chalcostibite copper antimony disulphide in Pnma was studied in r²SCAN's bands fitted to HSE06's (with spin-orbit coupling), where its Eg used (HSE06+SOC) equals 1.60 eV.

Within r²SCAN's bands fitted to HSE06's (with spin-orbit coupling), Zn3In2Te6 in C2 (temperature: 900, bands: hse06, carriers: electrons, doping: 19) is found to have an Eg used (HSE06+SOC) of 1.50 eV.

Within r²SCAN's bands fitted to HSE06's (with spin-orbit coupling), Cd2TeS in R3m is found to have an Eg used (HSE06+SOC) of 0.63 eV.

MgHg2Se3 in Imm2 (temperature: 900, bands: hse06, carriers: electrons, doping: 19) was studied in r²SCAN's bands fitted to HSE06's (with spin-orbit coupling), where its Eg used (HSE06+SOC) equals 0.84 eV.

In4Se3S in Cm (temperature: 900, bands: hse06, carriers: electrons, doping: 19) was studied in r²SCAN's bands fitted to HSE06's (with spin-orbit coupling), where its Eg used (HSE06+SOC) equals 1.27 eV.

scheelite strontium tungsten oxide was studied in r²SCAN's bands fitted to HSE06's (with spin-orbit coupling), where its Eg used (HSE06+SOC) equals 6.01 eV.

AgCd2AlTe4 in I-42m was studied in r²SCAN's bands fitted to HSE06's (with spin-orbit coupling), where its Eg used (HSE06+SOC) equals 1.75 eV.

ZnAl2GeN4 in Pmn21 (temperature: 300, bands: hse06, carriers: electrons, doping: 19) was studied in r²SCAN's bands fitted to HSE06's (with spin-orbit coupling), where its Eg used (HSE06+SOC) equals 4.44 eV.

Within r²SCAN's bands fitted to HSE06's (with spin-orbit coupling), zirconium(IV) selenide in P-3m1 is found to have an Eg used (HSE06+SOC) of 0.42 eV.

Within r²SCAN's bands fitted to HSE06's (with spin-orbit coupling), ε-silver vanadium oxide in C2/m is found to have an Eg used (HSE06+SOC) of 1.87 eV.

alpha-tin(II) tungstate was studied in r²SCAN's bands fitted to HSE06's (with spin-orbit coupling), where its Eg used (HSE06+SOC) equals 2.05 eV.

Within r²SCAN's bands fitted to HSE06's (with spin-orbit coupling), La3AlTe6 in Cmc21 is found to have an Eg used (HSE06+SOC) of 1.57 eV.

Within r²SCAN's bands fitted to HSE06's (with spin-orbit coupling), InGeTe3 in R-3 (temperature: 900, bands: hse06, carriers: electrons, doping: 19) is found to have an Eg used (HSE06+SOC) of 0.95 eV.

magnesium germanium diarsenide in I-42d (temperature: 900, bands: hse06, carriers: electrons, doping: 19) was studied in r²SCAN's bands fitted to HSE06's (with spin-orbit coupling), where its Eg used (HSE06+SOC) equals 1.50 eV.

AgCuCdSiSe4 in I-4 (temperature: 600, bands: hse06, carriers: electrons, doping: 19) was studied in r²SCAN's bands fitted to HSE06's (with spin-orbit coupling), where its Eg used (HSE06+SOC) equals 1.65 eV.

MgZnO2 in Pna21 (temperature: 900, bands: hse06, carriers: electrons, doping: 19) was studied in r²SCAN's bands fitted to HSE06's (with spin-orbit coupling), where its Eg used (HSE06+SOC) equals 3.87 eV.

Within r²SCAN's bands fitted to HSE06's (with spin-orbit coupling), stannite CuZn2InS4 in I-42m is found to have an Eg used (HSE06+SOC) of 2.20 eV.

Within r²SCAN's bands fitted to HSE06's (with spin-orbit coupling), Ag2Ga2SeS3 in C2 is found to have an Eg used (HSE06+SOC) of 2.06 eV.

Within r²SCAN's bands fitted to HSE06's (with spin-orbit coupling), Cd3Te2Se in Cc is found to have an Eg used (HSE06+SOC) of 1.23 eV.

Cu2ZnGeTe2S2 in P1 (temperature: 300, bands: hse06, carriers: electrons, doping: 19) was studied in r²SCAN's bands fitted to HSE06's (with spin-orbit coupling), where its Eg used (HSE06+SOC) equals 1.27 eV.

Bi2PdO4 in P4/ncc was studied in r²SCAN's bands fitted to HSE06's (with spin-orbit coupling), where its Eg used (HSE06+SOC) equals 1.44 eV.

Ba3(BO3)As in P63/mmc was studied in r²SCAN's bands fitted to HSE06's (with spin-orbit coupling), where its Eg used (HSE06+SOC) equals 2.25 eV.

Tl3AgTe2 in P21/c was studied in r²SCAN's bands fitted to HSE06's (with spin-orbit coupling), where its Eg used (HSE06+SOC) equals 0.70 eV.

Ba3BiN in P63/mmc was studied in r²SCAN's bands fitted to HSE06's (with spin-orbit coupling), where its Eg used (HSE06+SOC) equals 1.03 eV.

Mg2GaPN4 in Pc (temperature: 600, bands: hse06, carriers: electrons, doping: 19) was studied in r²SCAN's bands fitted to HSE06's (with spin-orbit coupling), where its Eg used (HSE06+SOC) equals 4.83 eV.

Within r²SCAN's bands fitted to HSE06's (with spin-orbit coupling), MgZnS2 in Pna21 (temperature: 900, bands: hse06, carriers: holes, doping: 19) is found to have an Eg used (HSE06+SOC) of 4.05 eV.

MgHgCd2Te4 in I-42m was studied in r²SCAN's bands fitted to HSE06's (with spin-orbit coupling), where its Eg used (HSE06+SOC) equals 1.32 eV.

Within r²SCAN's bands fitted to HSE06's (with spin-orbit coupling), defect chalcopyrite zinc indium selenide is found to have an Eg used (HSE06+SOC) of 1.82 eV.

Within r²SCAN's bands fitted to HSE06's (with spin-orbit coupling), Na2CdTeS in P3m1 is found to have an Eg used (HSE06+SOC) of 1.95 eV.

chalcopyrite MgSnP2 was studied in r²SCAN's bands fitted to HSE06's (with spin-orbit coupling), where its Eg used (HSE06+SOC) equals 2.15 eV.

Within r²SCAN's bands fitted to HSE06's (with spin-orbit coupling), M'-type yttrium orthotantalate is found to have an Eg used (HSE06+SOC) of 5.68 eV.

Within r²SCAN's bands fitted to HSE06's (with spin-orbit coupling), chalcopyrite BeGeP2 (temperature: 300, bands: hse06, carriers: holes, doping: 19) is found to have an Eg used (HSE06+SOC) of 1.56 eV.